DFT results

interstitial Zn near the interface in model 2 of a-SiO2 on a-InGaZnO4, 0.7 Å into the amorphous SiO2 from interface 1, bonded to 4 O at charge +2, bonded to 4 O at charge 0; TASK (remark: one site in one model; includes a wider rearrangement of the stack; the same calculation in HSE06 missed its lab check); disproportionation energy U_eff for 2 D^q → D^(q+1) + D^(q−1), q = +1: -1.17 eV
Nb on Hf's site near the interface of amorphous HfO2 on amorphous SiO2, 0.2 Å into the amorphous HfO2 from interface 2, at a site bonded to 7 O; hybrid DFT (HSE06) (remark: one site in one model; not converged with the cell's size; this method missed its lab check); disproportionation energy U_eff for 2 D^q → D^(q+1) + D^(q−1), q = 0: 0.98 eV; disproportionation energy U_eff for 2 D^q → D^(q+1) + D^(q−1), q = -1: 0.64 eV
N_O point defect close to the interface of amorphous HfO2 on amorphous In3GaZn2O8, 0.5 Å into the amorphous HfO2 from interface 1, at a site bonded to 2 Hf + 1 In + 1 Zn; DFT (r2SCAN) (remark: one site in one model; includes a wider rearrangement of the stack; not converged with the cell's size; the same calculation in HSE06 missed its lab check); disproportionation energy U_eff for 2 D^q → D^(q+1) + D^(q−1), q = +4: 0.65 eV; disproportionation energy U_eff for 2 D^q → D^(q+1) + D^(q−1), q = +3: -1.12 eV; disproportionation energy U_eff for 2 D^q → D^(q+1) + D^(q−1), q = +2: 0.71 eV; disproportionation energy U_eff for 2 D^q → D^(q+1) + D^(q−1), q = +1: 0.05 eV
oxygen interstitial (O_i) in amorphous In-Zn oxide with In:Zn = 1:1, at a site where it rests at charge 0 as a peroxide ion, with O bonded to Zn at 1.96 Å, Zn at 2.09 Å, and O bonded to Zn at 2.06 Å, In at 2.13 Å; DFT (r2SCAN) (remark: a learned potential made the glass; not checked against measurements, and a related check on crystals missed; a single hole may be bound too weakly; one site in one model); effective correlation energy U_eff: -0.10 eV
C interstitial near the interface of SiO2 on both c-plane faces of 4H-SiC (model no. 3), 1.3 Å into the amorphous SiO2 from interface 1, the Si face, (0001), of 4H-SiC against SiO2, bonded to 1 O + 1 Si at charge +2, bonded to 1 O + 2 Si at charge -2; hybrid DFT (HSE06) (remark: one site in one model; includes a wider rearrangement of the stack; this method missed its lab check); disproportionation energy U_eff for 2 D^q → D^(q+1) + D^(q−1), q = +1: 0.48 eV; disproportionation energy U_eff for 2 D^q → D^(q+1) + D^(q−1), q = 0: 2.62 eV; disproportionation energy U_eff for 2 D^q → D^(q+1) + D^(q−1), q = -1: 0.43 eV
silicon vacancy near the interface of SiO2 with the (001) surface of relaxed Si0.25Ge0.75, 1.0 Å into the Si0.25Ge0.75 from interface 1, at a site bonded to 1 Ge + 1 O + 2 Si; DFT (r2SCAN) (remark: one site in one model; a nearby site is lower; a lower state of another sort isn't counted; includes a wider rearrangement of the stack; its rebonding leaves an atom further out short of a bond; not converged with the cell's size; the same calculation in HSE06 missed its lab check); disproportionation energy U_eff for 2 D^q → D^(q+1) + D^(q−1), q = -1: 0.39 eV
H interstitial near the m-ZrO2(001)/a-SiO2 interface, 6.8 Å into the amorphous SiO2 from interface 2, bonded to 1 O at charge +1, bonded to 1 Si at charge -1; HISS (remark: one site in one model; its depth differs with its charge; the same calculation in HSE06 missed its lab check); disproportionation energy U_eff for 2 D^q → D^(q+1) + D^(q−1), q = 0: -1.09 eV
aluminum vacancy near the interface of (0001)-oriented Al0.25Ga0.75N with Al2O3, 4.1 Å into the Al0.25Ga0.75N from interface 2, the N face, (000-1), of Al0.25Ga0.75N against Al2O3, at a site bonded to 4 N; TASK (remark: one site in one model; the defect moves or rebonds away from this site; not converged with the cell's size; the same calculation in HSE06 missed its lab check); disproportionation energy U_eff for 2 D^q → D^(q+1) + D^(q−1), q = +3: 0.76 eV
Ga vacancy near the interface between Al2O3 and As-terminated In0.5Ga0.5As(001), 2.4 Å into the In0.5Ga0.5As from interface 1, the upper As-terminated (001) face of In0.5Ga0.5As against Al2O3, at a site bonded to 4 As; HISS (remark: one site in one model; includes a wider rearrangement of the stack; the carrier is trapped on other atoms nearby; not converged with the cell's size; a lower state of another sort isn't counted; the same calculation in HSE06 missed its lab check); disproportionation energy U_eff for 2 D^q → D^(q+1) + D^(q−1), q = -1: 1.56 eV
Se on Si's site near the interface of pseudomorphic Si0.75Ge0.25 on Si(001), 2.0 Å into the Si from interface 1, at a site bonded to 4 Si; hybrid DFT (HSE06) (remark: one site in one model; this method missed its lab check); disproportionation energy U_eff for 2 D^q → D^(q+1) + D^(q−1), q = +1: 0.36 eV
interstitial O defect in the near-interface region of an amorphous Al2O3/bixbyite In2O3(001) stack, 2.7 Å into the amorphous Al2O3 from interface 2, bonded to 1 Al + 1 In + 1 O at charge +2, bonded to 2 Al + 2 In at charge -2; hybrid DFT (HSE06) (remark: one site in one model; the defect moves or rebonds away from this site; not converged with the cell's size; its depth differs with its charge; this method missed its lab check); disproportionation energy U_eff for 2 D^q → D^(q+1) + D^(q−1), q = 0: 1.67 eV
interstitial oxygen near the interfaces of SiO2 with the two polar faces of Al0.25Ga0.75N, 0.3 Å into the amorphous SiO2 from interface 2, the N face, (000-1), of Al0.25Ga0.75N against SiO2, bonded to 1 Ga + 1 O + 1 Si at charge +2, bonded to 1 Ga + 1 Si at charge -2; hybrid DFT (HSE06) (remark: one site in one model; the defect moves or rebonds away from this site; this method missed its lab check); disproportionation energy U_eff for 2 D^q → D^(q+1) + D^(q−1), q = +1: 0.44 eV
a Ga vacancy near the interface of Al2O3 on Ga-terminated GaAs(001), 0.8 Å into the GaAs from interface 1, the upper cation-terminated (001) face of GaAs against Al2O3, at a site bonded to 2 As + 2 O; hybrid DFT (HSE06) (remark: one site in one model; this method missed its lab check); disproportionation energy U_eff for 2 D^q → D^(q+1) + D^(q−1), q = -1: 1.31 eV; disproportionation energy U_eff for 2 D^q → D^(q+1) + D^(q−1), q = -2: 0.05 eV
Ge vacancy defect near the (001) Ge/HfO2 interface, 3.2 Å into the Ge from interface 1, the upper (001) face of Ge against HfO2, at a site bonded to 4 Ge; hybrid DFT (HSE06) (remark: one site in one model; includes a wider rearrangement of the stack; not converged with the cell's size; this method missed its lab check); disproportionation energy U_eff for 2 D^q → D^(q+1) + D^(q−1), q = -1: 0.38 eV
an As vacancy near the interface of Al2O3 on In-terminated InAs(001), 2.0 Å into the InAs from interface 1, the upper cation-terminated (001) face of InAs against Al2O3, at a site bonded to 4 In; HISS (remark: one site in one model; includes a wider rearrangement of the stack; the defect moves or rebonds away from this site; not converged with the cell's size; the same calculation in HSE06 missed its lab check); disproportionation energy U_eff for 2 D^q → D^(q+1) + D^(q−1), q = -2: -0.58 eV
nitrogen vacancy near the interface of (0001)-oriented GaN with HfO2, 1.5 Å into the GaN from interface 1, the Ga face, (0001), of GaN against HfO2, at a site bonded to 4 Ga; hybrid DFT (HSE06) (remark: one site in one model; the defect moves or rebonds away from this site; includes a wider rearrangement of the stack; this method missed its lab check); disproportionation energy U_eff for 2 D^q → D^(q+1) + D^(q−1), q = +1: 3.25 eV; disproportionation energy U_eff for 2 D^q → D^(q+1) + D^(q−1), q = 0: -2.07 eV
near-interface oxygen interstitial in a-HfO2/ML-MoS2, 0.1 Å into the monolayer MoS2 from interface 1, bonded to 1 S at charge 0, bonded to 1 H + 1 Hf at charge -2; TASK (remark: one site in one model; the defect moves or rebonds away from this site; the same calculation in HSE06 missed its lab check); disproportionation energy U_eff for 2 D^q → D^(q+1) + D^(q−1), q = -1: -0.89 eV
self-trapped holes (a peroxide at charge +2) in amorphous Ga-Zn oxide (Ga:Zn = 1:2), on atoms within a few Å of an O site at the top of the valence band, originally bonded to Zn at 1.94 Å, Zn at 1.95 Å, Zn at 1.99 Å, Zn at 2.04 Å; HSE06 (relaxed in HSE06) (remark: a learned potential made the glass; not checked against measurements, and a related check on crystals missed; one site in one model); effective correlation energy U_eff: -0.04 eV
Al vacancy near the heterointerface of Al0.25Ga0.75N grown pseudomorphically on GaN(0001), 6.1 Å into the Al0.25Ga0.75N from interface 2, the N face, (000-1), of GaN against Al0.25Ga0.75N, at a site bonded to 4 N; HISS (remark: one site in one model; the same calculation in HSE06 missed its lab check); disproportionation energy U_eff for 2 D^q → D^(q+1) + D^(q−1), q = -1: 0.55 eV; disproportionation energy U_eff for 2 D^q → D^(q+1) + D^(q−1), q = -2: 0.35 eV
interstitial O near the interface of amorphous Hf0.5Zr0.5O2 on amorphous SiO2, 5.8 Å into the amorphous Hf0.5Zr0.5O2 from interface 2, bonded to 2 O at charge +2, bonded to 1 Hf + 2 Zr at charge -2; TASK (remark: one site in one model; its depth differs with its charge; the same calculation in HSE06 missed its lab check); disproportionation energy U_eff for 2 D^q → D^(q+1) + D^(q−1), q = +1: 0.49 eV; disproportionation energy U_eff for 2 D^q → D^(q+1) + D^(q−1), q = 0: 0.52 eV
near-interfacial O_i defect in an a-ZrO2/a-Al2O3 stack, 4.3 Å into the amorphous ZrO2 from interface 1, bonded to 1 O + 2 Zr at charge +2, bonded to 3 Zr at charge -2; TASK (remark: one site in one model; includes a wider rearrangement of the stack; the defect moves or rebonds away from this site; its depth differs with its charge; the same calculation in HSE06 missed its lab check); disproportionation energy U_eff for 2 D^q → D^(q+1) + D^(q−1), q = +1: -0.02 eV
an O vacancy near the interface of amorphous Al2O3 on ZnO(11-20), 3.9 Å into the ZnO from interface 2, at a site bonded to 4 Zn; hybrid DFT (HSE06) (remark: one site in one model; this method missed its lab check); disproportionation energy U_eff for 2 D^q → D^(q+1) + D^(q−1), q = +1: -0.51 eV
B-for-Si substitution near the SiO2/Si3N4 interface, 0.8 Å into the amorphous SiO2 from interface 2, at a site bonded to 1 N + 3 O; hybrid DFT (HSE06) (remark: one site in one model; this method missed its lab check); disproportionation energy U_eff for 2 D^q → D^(q+1) + D^(q−1), q = 0: 0.93 eV
Zn_Hf point defect close to the interface of amorphous HfO2 on amorphous InGa3Zn2O8, 2.5 Å into the amorphous HfO2 from interface 2, at a site bonded to 6 O; hybrid DFT (HSE06) (remark: one site in one model; includes a wider rearrangement of the stack; involves a charge at which the stack's own anions bond to each other; not converged with the cell's size; this method missed its lab check); disproportionation energy U_eff for 2 D^q → D^(q+1) + D^(q−1), q = +1: -0.91 eV; disproportionation energy U_eff for 2 D^q → D^(q+1) + D^(q−1), q = 0: 1.57 eV; disproportionation energy U_eff for 2 D^q → D^(q+1) + D^(q−1), q = -1: -1.23 eV